Within r²SCAN, In2CdAg2S5 (space group C222_1, no. 20) is found to have a bulk modulus of 59 GPa.
Within r²SCAN, the (111) surface of Cu3Au-type Mn3Sb (remark: on (111), next to Mn) is found to have an activation barrier E_a for NH3(ads) dissociation calculated with the r2SCAN functional of 1.06 eV, a dissociative adsorption barrier of gas-phase NH3 (r2SCAN) of 0.51 eV, a r2SCAN dissociative adsorption energy of NH3 (adjacent fragments) of -1.46 eV and a r2SCAN transition-state energy for NH3 dissociation of 0.508 eV.
The (10-10) surface of D024 Pd3Hf was studied in r²SCAN, where its surface energy σ equals 1.99 J/m^2.
Within HSE06, Al2Zn2S5 (space group P2_1, no. 4) is found to have a computed direct gap E_g^dir of 4.23 eV, a D_calc of 3.02 g/cc and an energy relative to the most stable decomposition products of 21 meV atom⁻¹.